First-principles data

r2SCAN + a Boltzmann size-effect model run on epsilon-NiIn (P6/mmm), (112̄0) single crystal, transport along [0001], fully diffuse surface scattering (p = 0) (remark: not checked against measurements; its bulk resistivity comes from a calculation that missed its lab check) finished: square-wire resistivity at 295 K (5 nm wide) = 11.2 μΩ cm, square-wire resistivity at 295 K (10 nm wide) = 7.39 μΩ cm, square-wire resistivity at 295 K (20 nm wide) = 5.40 μΩ cm
r2SCAN + a Boltzmann size-effect model run on W5Si3 (I4/mcm), (111) top surface, current along [10-1], single crystal with fully diffuse surfaces (remark: not checked against measurements; its bulk resistivity comes from a calculation that missed its lab check) finished: square-wire resistivity at 295 K (5 nm wide) = 80.7 μΩ cm, square-wire resistivity at 295 K (10 nm wide) = 62.9 μΩ cm, square-wire resistivity at 295 K (20 nm wide) = 54.4 μΩ cm
r2SCAN + a Boltzmann size-effect model run on Ti3B4 (Immm), (001) top surface, current in that plane and perpendicular to [100], single crystal with fully diffuse surfaces (remark: not checked against measurements; its bulk resistivity comes from a calculation that missed its lab check) finished: square-wire resistivity at 295 K (5 nm wide) = 60.5 μΩ cm, square-wire resistivity at 295 K (10 nm wide) = 38.6 μΩ cm, square-wire resistivity at 295 K (20 nm wide) = 27.3 μΩ cm
RPBE + a Boltzmann size-effect model run on Be1 Ta2 (I4/mcm), orientation-averaged, single crystal, diffuse surface scattering (p = 0) (remark: not checked against measurements; its bulk resistivity comes from a calculation that missed its lab check) finished: square-wire resistivity at 295 K (5 nm wide) = 59.4 μΩ cm, square-wire resistivity at 295 K (10 nm wide) = 46.4 μΩ cm, square-wire resistivity at 295 K (20 nm wide) = 40.2 μΩ cm, square-wire resistivity at 295 K (50 nm wide) = 36.7 μΩ cm
RPBE + a Boltzmann size-effect model run on B2 ScAg (Pm3̄m), orientation-averaged, single crystal, diffuse surface scattering (p = 0) (remark: not checked against measurements; its bulk resistivity comes from a calculation that missed its lab check) finished: square-wire resistivity at 295 K (5 nm wide) = 40.4 μΩ cm, square-wire resistivity at 295 K (10 nm wide) = 28.8 μΩ cm, square-wire resistivity at 295 K (20 nm wide) = 23.3 μΩ cm, square-wire resistivity at 295 K (50 nm wide) = 20.2 μΩ cm
r2SCAN + a Boltzmann size-effect model run on Mg1 Ru2 Sc3 (P4/mmm), (100) single crystal, transport along [010], fully diffuse surface scattering (p = 0) (remark: not checked against measurements; its bulk resistivity comes from a calculation that missed its lab check) finished: square-wire resistivity at 295 K (5 nm wide) = 28.2 μΩ cm, square-wire resistivity at 295 K (10 nm wide) = 20.5 μΩ cm, square-wire resistivity at 295 K (20 nm wide) = 16.5 μΩ cm
r2SCAN + a Boltzmann size-effect model run on B2 V3 (P4/mbm), (111) single crystal, transport along [101̄], fully diffuse surface scattering (p = 0) (remark: not checked against measurements; its bulk resistivity comes from a calculation that missed its lab check) finished: square-wire resistivity at 295 K (5 nm wide) = 43.0 μΩ cm, square-wire resistivity at 295 K (10 nm wide) = 26.8 μΩ cm, square-wire resistivity at 295 K (20 nm wide) = 18.5 μΩ cm
r2SCAN + a Boltzmann size-effect model run on Cu1 Ni1 Sb2 (P3̄m1), (101̄1) single crystal, transport along [1̄21̄0], fully diffuse surface scattering (p = 0) (remark: not checked against measurements; its bulk resistivity comes from a calculation that missed its lab check) finished: square-wire resistivity at 295 K (5 nm wide) = 28.0 μΩ cm, square-wire resistivity at 295 K (10 nm wide) = 17.9 μΩ cm, square-wire resistivity at 295 K (20 nm wide) = 12.8 μΩ cm
r2SCAN + a Boltzmann size-effect model run on C49 TiSi2 (Cmcm), (101) top surface, current along [10-1], single crystal with fully diffuse surfaces (remark: not checked against measurements; its bulk resistivity comes from a calculation that missed its lab check) finished: square-wire resistivity at 295 K (5 nm wide) = 46.8 μΩ cm, square-wire resistivity at 295 K (10 nm wide) = 29.9 μΩ cm, square-wire resistivity at 295 K (20 nm wide) = 21.3 μΩ cm
RPBE + a Boltzmann size-effect model run on LiIrAl2 (Fm-3m), averaged over orientations, single crystal with fully diffuse surfaces (remark: not checked against measurements; its bulk resistivity comes from a calculation that missed its lab check) finished: square-wire resistivity at 295 K (5 nm wide) = 27.6 μΩ cm, square-wire resistivity at 295 K (10 nm wide) = 18.9 μΩ cm, square-wire resistivity at 295 K (20 nm wide) = 14.5 μΩ cm, square-wire resistivity at 295 K (50 nm wide) = 11.9 μΩ cm
RPBE + a Boltzmann size-effect model run on Cu3Au-type ZrIr₃, orientation-averaged, single crystal, diffuse surface scattering (p = 0) (remark: not checked against measurements; its bulk resistivity comes from a calculation that missed its lab check) finished: square-wire resistivity at 295 K (5 nm wide) = 28.1 μΩ cm, square-wire resistivity at 295 K (10 nm wide) = 19.7 μΩ cm, square-wire resistivity at 295 K (20 nm wide) = 15.3 μΩ cm, square-wire resistivity at 295 K (50 nm wide) = 12.7 μΩ cm
r2SCAN + a Boltzmann size-effect model run on titanium mononitride, J ⟂ [101̄] within the (111) surface plane, single crystal, Fuchs-Sondheimer-type diffuse surfaces with p = 0 (remark: not checked against measurements; its bulk resistivity comes from a calculation that missed its lab check) finished: square-wire resistivity at 295 K (5 nm wide) = 28.7 μΩ cm, square-wire resistivity at 295 K (10 nm wide) = 22.1 μΩ cm, square-wire resistivity at 295 K (20 nm wide) = 19.1 μΩ cm
r2SCAN + a Boltzmann size-effect model run on AlB2 (P6/mmm), (0001) top surface, current in that plane and perpendicular to [11-20], single crystal with fully diffuse surfaces (remark: not checked against measurements; its bulk resistivity comes from a calculation that missed its lab check) finished: square-wire resistivity at 295 K (5 nm wide) = 26.7 μΩ cm, square-wire resistivity at 295 K (10 nm wide) = 15.6 μΩ cm, square-wire resistivity at 295 K (20 nm wide) = 9.84 μΩ cm
r2SCAN + a Boltzmann size-effect model run on nickel disilicide (Fm3̄m), (001) single crystal, transport along [110], fully diffuse surface scattering (p = 0) (remark: not checked against measurements; its bulk resistivity comes from a calculation that missed its lab check) finished: square-wire resistivity at 295 K (5 nm wide) = 43.3 μΩ cm, square-wire resistivity at 295 K (10 nm wide) = 27.1 μΩ cm, square-wire resistivity at 295 K (20 nm wide) = 19.0 μΩ cm
r2SCAN + a Boltzmann size-effect model run on theta-tantalum mononitride (P6̄m2), J ⟂ [0001] within the (112̄0) surface plane, single crystal, Fuchs-Sondheimer-type diffuse surfaces with p = 0 (remark: not checked against measurements; its bulk resistivity comes from a calculation that missed its lab check) finished: square-wire resistivity at 295 K (5 nm wide) = 379 μΩ cm, square-wire resistivity at 295 K (10 nm wide) = 212 μΩ cm, square-wire resistivity at 295 K (20 nm wide) = 124 μΩ cm
r2SCAN + a Boltzmann size-effect model run on molybdenum, orientation-averaged, single crystal, diffuse surface scattering (p = 0) (remark: not checked against measurements) finished: square-wire resistivity at 295 K (5 nm wide) = 17.6 μΩ cm, square-wire resistivity at 295 K (10 nm wide) = 11.5 μΩ cm, square-wire resistivity at 295 K (20 nm wide) = 8.34 μΩ cm, square-wire resistivity at 295 K (50 nm wide) = 6.45 μΩ cm
r2SCAN + a Boltzmann size-effect model run on CrB-type HfAl (Cmcm), J ⟂ [001] within the (100) surface plane, single crystal, Fuchs-Sondheimer-type diffuse surfaces with p = 0 (remark: not checked against measurements; its bulk resistivity comes from a calculation that missed its lab check) finished: square-wire resistivity at 295 K (5 nm wide) = 90.4 μΩ cm, square-wire resistivity at 295 K (10 nm wide) = 66.1 μΩ cm, square-wire resistivity at 295 K (20 nm wide) = 54.2 μΩ cm
r2SCAN + a Boltzmann size-effect model run on hcp metallic lead (P6₃/mmc), orientation-averaged, single crystal, diffuse surface scattering (p = 0) (remark: not checked against measurements; the phonons aren't converged; the lattice has imaginary phonons at 295 K in one or more functionals) finished: square-wire resistivity at 295 K (5 nm wide) = 44.3 μΩ cm, square-wire resistivity at 295 K (10 nm wide) = 35.2 μΩ cm, square-wire resistivity at 295 K (20 nm wide) = 30.7 μΩ cm, square-wire resistivity at 295 K (50 nm wide) = 28.2 μΩ cm
PBEsol + a Boltzmann size-effect model run on C15 MgCu₂, orientation-averaged, single crystal, diffuse surface scattering (p = 0) (remark: not checked against measurements; its bulk resistivity comes from a calculation that missed its lab check) finished: square-wire resistivity at 295 K (5 nm wide) = 20.6 μΩ cm, square-wire resistivity at 295 K (10 nm wide) = 12.5 μΩ cm, square-wire resistivity at 295 K (20 nm wide) = 8.41 μΩ cm, square-wire resistivity at 295 K (50 nm wide) = 5.91 μΩ cm
r2SCAN + a Boltzmann size-effect model run on palladium silicide (P6̄2m), J ⟂ [0001] within the (112̄0) surface plane, single crystal, Fuchs-Sondheimer-type diffuse surfaces with p = 0 (remark: not checked against measurements; its bulk resistivity comes from a calculation that missed its lab check; the phonons aren't converged) finished: square-wire resistivity at 295 K (5 nm wide) = 75.0 μΩ cm, square-wire resistivity at 295 K (10 nm wide) = 49.0 μΩ cm, square-wire resistivity at 295 K (20 nm wide) = 36.2 μΩ cm
r2SCAN + a Boltzmann size-effect model run on 211 MAX phase Ti₂AlC, J ⟂ [1̄21̄0] within the (101̄1) surface plane, single crystal, Fuchs-Sondheimer-type diffuse surfaces with p = 0 (remark: not checked against measurements; its bulk resistivity comes from a calculation that missed its lab check) finished: square-wire resistivity at 295 K (5 nm wide) = 102 μΩ cm, square-wire resistivity at 295 K (10 nm wide) = 67.3 μΩ cm, square-wire resistivity at 295 K (20 nm wide) = 49.4 μΩ cm
r2SCAN + a Boltzmann size-effect model run on Be2 Nb3 (P4/mbm), orientation-averaged, single crystal, diffuse surface scattering (p = 0) (remark: not checked against measurements; its bulk resistivity comes from a calculation that missed its lab check) finished: square-wire resistivity at 295 K (5 nm wide) = 60.3 μΩ cm, square-wire resistivity at 295 K (10 nm wide) = 50.6 μΩ cm, square-wire resistivity at 295 K (20 nm wide) = 46.0 μΩ cm, square-wire resistivity at 295 K (50 nm wide) = 43.4 μΩ cm
r2SCAN + a Boltzmann size-effect model run on Al1 Mg1 Si1 (Pnma), (001) single crystal, transport along [010], fully diffuse surface scattering (p = 0) (remark: not checked against measurements; its bulk resistivity comes from a calculation that missed its lab check) finished: square-wire resistivity at 295 K (5 nm wide) = 24.2 μΩ cm, square-wire resistivity at 295 K (10 nm wide) = 16.4 μΩ cm, square-wire resistivity at 295 K (20 nm wide) = 12.3 μΩ cm
r2SCAN + a Boltzmann size-effect model run on CsCl-type IrAl, (111) single crystal, transport along [101̄], fully diffuse surface scattering (p = 0) (remark: not checked against measurements; its bulk resistivity comes from a calculation that missed its lab check) finished: square-wire resistivity at 295 K (5 nm wide) = 59.0 μΩ cm, square-wire resistivity at 295 K (10 nm wide) = 33.1 μΩ cm, square-wire resistivity at 295 K (20 nm wide) = 19.3 μΩ cm
r2SCAN + a Boltzmann size-effect model run on Au3 Cd1 (Pm3̄m), (001) single crystal, transport along [100], fully diffuse surface scattering (p = 0) (remark: not checked against measurements; its bulk resistivity comes from a calculation that missed its lab check) finished: square-wire resistivity at 295 K (5 nm wide) = 24.5 μΩ cm, square-wire resistivity at 295 K (10 nm wide) = 15.1 μΩ cm, square-wire resistivity at 295 K (20 nm wide) = 10.4 μΩ cm
r2SCAN + a Boltzmann size-effect model run on Cu2As (P4/nmm), (001) top surface, current along [100], single crystal with fully diffuse surfaces (remark: not checked against measurements; its bulk resistivity comes from a calculation that missed its lab check) finished: square-wire resistivity at 295 K (5 nm wide) = 28.2 μΩ cm, square-wire resistivity at 295 K (10 nm wide) = 20.1 μΩ cm, square-wire resistivity at 295 K (20 nm wide) = 16.0 μΩ cm
r2SCAN + a Boltzmann size-effect model run on beta-molybdenum monoboride (Cmcm), (001) single crystal, transport along [100], fully diffuse surface scattering (p = 0) (remark: not checked against measurements; its bulk resistivity comes from a calculation that missed its lab check) finished: square-wire resistivity at 295 K (5 nm wide) = 37.9 μΩ cm, square-wire resistivity at 295 K (10 nm wide) = 26.8 μΩ cm, square-wire resistivity at 295 K (20 nm wide) = 21.3 μΩ cm
RPBE + a Boltzmann size-effect model run on anti-NiAs-type rhodium monoboride, orientation-averaged, single crystal, diffuse surface scattering (p = 0) (remark: not checked against measurements; its bulk resistivity comes from a calculation that missed its lab check) finished: square-wire resistivity at 295 K (5 nm wide) = 47.1 μΩ cm, square-wire resistivity at 295 K (10 nm wide) = 27.9 μΩ cm, square-wire resistivity at 295 K (20 nm wide) = 18.0 μΩ cm, square-wire resistivity at 295 K (50 nm wide) = 12.1 μΩ cm
r2SCAN + a Boltzmann size-effect model run on FeB-type HfSi (Pnma), (100) top surface, current in that plane and perpendicular to [010], single crystal with fully diffuse surfaces (remark: not checked against measurements; its bulk resistivity comes from a calculation that missed its lab check) finished: square-wire resistivity at 295 K (5 nm wide) = 79.0 μΩ cm, square-wire resistivity at 295 K (10 nm wide) = 48.8 μΩ cm, square-wire resistivity at 295 K (20 nm wide) = 33.2 μΩ cm
r2SCAN+SOC + a Boltzmann size-effect model run on B2 Ta3 (P4/mbm), orientation-averaged, single crystal, diffuse surface scattering (p = 0) (remark: not checked against measurements; its bulk resistivity comes from a calculation that missed its lab check) finished: square-wire resistivity at 295 K (5 nm wide) = 43.0 μΩ cm, square-wire resistivity at 295 K (10 nm wide) = 26.6 μΩ cm, square-wire resistivity at 295 K (20 nm wide) = 18.2 μΩ cm, square-wire resistivity at 295 K (50 nm wide) = 13.2 μΩ cm
r2SCAN + a Boltzmann size-effect model run on magnesium metal (I4/mmm), (101) single crystal, transport along [111̄], fully diffuse surface scattering (p = 0) (remark: not checked against measurements; in this method it relaxed into a higher symmetry; the lattice has imaginary phonons at 295 K in one or more functionals) finished: square-wire resistivity at 295 K (5 nm wide) = 19.1 μΩ cm, square-wire resistivity at 295 K (10 nm wide) = 11.3 μΩ cm, square-wire resistivity at 295 K (20 nm wide) = 7.22 μΩ cm
r2SCAN + a Boltzmann size-effect model run on NiAs-type nickel bismuthide (P6₃/mmc), J ⟂ [112̄0] within the (0001) surface plane, single crystal, Fuchs-Sondheimer-type diffuse surfaces with p = 0 (remark: not checked against measurements; its bulk resistivity comes from a calculation that missed its lab check) finished: square-wire resistivity at 295 K (5 nm wide) = 28.0 μΩ cm, square-wire resistivity at 295 K (10 nm wide) = 18.7 μΩ cm, square-wire resistivity at 295 K (20 nm wide) = 13.9 μΩ cm